First-principles data

| compound | space group | functional | density of electronic states g(E) within roughly 0.4 eV on either side of the Fermi level [states/eV per atom] | largest on-site spin moment [μB] | largest absolute orbital contribution to an atom's magnetic moment [μB] |
|---|---|---|---|---|---|
| orthorhombic MnIrPtAu intermetallic | Pmmm | PBEsol+SOC | 0.902 | 3.616 | 0.097 |